{"formula": "Bi8In4Nb3O28Tc", "sg": "P1", "xc": "r2SCAN", "volumetric mass density [g/cm^3]": 7.76, "signed distance to the hull of all other phases (positive above) [meV per atom]": 20, "energy of cohesion [eV atom⁻¹]": 4.87}
{"formula": "O11Sr4Zr4", "sg": "Pm", "case": "He at an interstitial site", "xc": "r2SCAN", "binding energy (BE) of one additional He atom [eV]": -1.37, "excess volume of the cell with one added He atom over the pristine cell [Å³]": 3.8, "Δμ_tot of the cell upon incorporation of a single He atom [μB]": 0.00}
{"formula": "AgAlSTe", "sg": "Cc", "xc": "r²SCAN+rVV10", "smallest principal effective mass of holes [mₑ]": 0.34, "hole effective mass in the heaviest direction [mₑ]": 1.57, "energy separation between the VBM and the opposite-spin valence band edge [eV]": 0.00, "energy separation to the next band at the valence band maximum [eV]": 0.42}
{"formula": "EuGaSi", "sg": "P-6m2", "xc": "r2SCAN", "average volume per atom [Å^3/atom]": 22.1}